{"formula": "Ca5YWO5NF6", "sg": "P1", "case": "(111) surface", "xc": "r²SCAN+rVV10", "surface energy per unit area [J m-2]": 0.84}